First-principles data

[LDA (VWN)] InBP2 (P3m1, #156): DOS near E_F (about ±0.2 eV) = 0.105 states/eV per atom
[GGA-PBEsol] MgHfZr2 (Pmm2), at 2 GPa: DOS near E_F (about ±0.2 eV) = 1.105 states/eV per atom